Calculated properties

We ran r²SCAN+rVV10 on the etch step (*O)2Si(CH3)2 + HF(g) + H2O(g) → (*O)2SiF(CH3) + CH4(g) + H2O(g) (HF replacing CH3, with H2O as the proton's relay) on amorphous SiO2 with 4.1 Si-CH3 per nm² (at the Si that starts bonded to O at 1.64, O at 1.65, C at 1.84 and C at 1.85 Å, whose 1.85 Å bond breaks, 1.45 nm² cell) (remark: not checked against measurements; one patch of a glass that a learned potential made; one site of one small amorphous model) and found that its co-adsorption energy of the two reactant molecules (negative if bound) is -1.13 eV. We ran ωB97X-D3(BJ) on the reactant complex of the gas-phase ligand exchange TaH3Cp2 + AlCl3 → TaH2Cp2Cl + AlHCl2 (spin multiplicity 1) and found that its Ta–H separation for the bond that undergoes scission in the reaction is 1.81 Å, its Mayer bond order of the Ta–H bond broken in the reaction is 0.57, its Al–Cl separation for the bond that undergoes scission in the reaction is 2.13 Å, its Mayer bond order of the Al–Cl bond broken in the reaction is 1.05, its Ta-Cl bond distance (bond that forms during the reaction) is 3.90 Å and its tantalum-chlorine bond order from Mayer analysis for the bond that the reaction forms is 0.05. When the reaction Rh(CH2CHCH2)(CO)2* → Rh(CH2CHCH)(CO)2* + H* on Rh(211) precovered with 7.5 NH per nm² (1.07 nm² cell) is calculated with harmonic transition-state theory on optB88-vdW//rev-vdW-DF2 (remark: the same calculation in rev-vdW-DF2 missed its lab check on clean surfaces' barriers; the layer rearranges into a higher form than its reference, and a lower one may exist; may be too fast, as any rise to the separated fragments isn't counted), the lg(k_fwd/s⁻¹) at 200 °C is 1.3, the lg(k_fwd/s⁻¹) at 300 °C is 3.3, the lg(k_fwd/s⁻¹) at 400 °C is 4.7 and the log10 γ (reaction probability per gas-phase collision with the surface, no blocking by the layer, 300 °C) is 0.0. We ran r2SCAN on a Ga atom (bonded to 4 O; 3.61 Å from the defect) at an O vacancy (charge +2; the missing O was bonded to 1 In, 1 Ga and 1 Zn; nearest metals Zn at 2.4 Å, Ga at 2.8 Å, In at 2.9 Å, Ga at 3.1 Å and Ga at 3.2 Å) in In-Ga-Zn oxide (amorphous, 1:2:1 metal atomic ratio) (remark: such values missed their lab check; a learned potential made the glass) and found that its ⁷¹Ga C_Q is 9.7 MHz and its electric field gradient asymmetry parameter is 0.73. When an H atom (neighbours Zn at 1.64 Å (which has 3 O), Zn at 1.79 Å (4 O); nearest O at 2.77 and 2.79 Å) at interstitial H (charge -1; as H on metal; nearest metals Zn at 1.6 Å, Zn at 1.8 Å, Zn at 3.0 Å, Zn at 3.6 Å and Ga at 3.7 Å) in amorphous In-Ga-Zn oxide (In:Ga:Zn = 3:1:2) is calculated with HSE06 on r²SCAN geometries (remark: such values missed their lab check, which had only other elements; a learned potential made the glass; usually not the lowest form at this charge; includes a lasting rearrangement of the glass), the ²H quadrupole coupling constant C_Q is 0.063 MHz and the electric field gradient asymmetry parameter is 0.29. We ran HSE06 on Ga-site Os (Os(Ga)) in α-gallium nitride (charge +3, spin 1, about C3v symmetry, nucleus: Ga with 4 N at 1.94 to 1.96 Å, 4.55 Å from the atom with the most spin, mean of 3 alike) (remark: the sign means little, as η is near 1) and found that its ⁶⁹Ga quadrupole coupling constant is -6.22 MHz and its asymmetry parameter η is 0.98. We ran r²SCAN on r²SCAN+rVV10 geometries on an N atom (bonded to 2 C and Si, and to Ru of the surface) of intact adsorbed SiH2(NEt2)2 on Ru(0001), with a quarter layer of O in hcp hollows (2×2) (coverage 0.57 per nm²) (remark: partly dissociated, with a bond stretched by over 18%; at best metastable, as a reacted form is lower; a bond of the surface opens) and found that its N Bader charge (ground state) is -1.38 e, its QTAIM charge of N in the presence of the core hole, including the hole's charge is -1.29 e and its adsorbate's uptake of Bader electrons in response to core ionisation (overstates the charge transfer) is 0.64. When V on Hf's site at the coherent twin boundary through the cations on (111) in HfN [Fm-3m] is calculated with RPBE on r²SCAN geometries (remark: not checked against measurements; this method finds another magnetic state), the segregation energy at the site closest to the fault plane (negative = bound) is 0.555 eV and the E_seg at the most stable site near the fault, negative for binding is 0.063 eV. We ran r2SCAN on amorphous Ta₅₀Si₂₀N₃₀ with one added Sb atom (largest interstitial voids as initial sites, relaxed, arithmetic mean over sites) (remark: a learned potential made the glass) and found that its Sb Bader charge at the local minimum is -0.60 e, its Bader volume of Sb at its equilibrium site is 23.6 Å3, its magnetic moment of Sb at rest (not at a saddle point) is 0 μB and its distance from Sb to its nearest neighbor at rest is 2.65 Å. When gaseous HfF4(thf) (name: tetrafluoro(tetrahydrofuran)hafnium) is calculated with G0W0@ωB97X-D3(BJ)//ωB97X-D3(BJ) (remark: not checked against measurements), the binding energy of occupied level 19, counted from the highest, with levels of like energy grouped is 26.1 eV, the binding energy of occupied level 20, counted from the highest, with levels of like energy grouped is 33.5 eV, the binding energy of occupied level 21, counted from the highest, with levels of like energy grouped is 35.0 eV and the binding energy of occupied level 22, counted from the highest, with levels of like energy grouped is 35.8 eV. When fcc Cu Σ9 (114)[1-10] symmetrical tilt grain boundary with Si impurity (Cu substitutional site, 2.1 Å off the boundary plane, 1 solute/1.08 nm²) is calculated with r2SCAN (remark: this method missed its lab check), the E_seg relative to a substitutional site in bulk Cu (negative if bound) is -0.03 eV. We ran HSE06 on a pair made of Hf-site Sc and O-site C (Sc(Hf)–C(O)) in monoclinic hafnium oxide (charge 0, spin 1/2, on the O site with 3 Hf at a mean 2.08 Å, about C1 symmetry, nucleus: Sc with 6 O at 2.11 to 2.22 Å and 1 C at 2.29 Å, part of the defect, 2.29 Å from the atom with the most spin) (remark: not checked against measurements) and found that its nuclear quadrupole coupling constant of ⁴⁵Sc is -8.87 MHz and its asymmetry parameter η is 0.47.